Task: estimate the B1WC result for In2Ga6As3PSb4 (No. 42) (remark: doubtful: it includes the strain energy of another functional's geometry).
Answer: mixing enthalpy with respect to P-4m2 InGa3P2Sb2 and P-4m2 InGa3As2Sb2 -0.014 meV atom⁻¹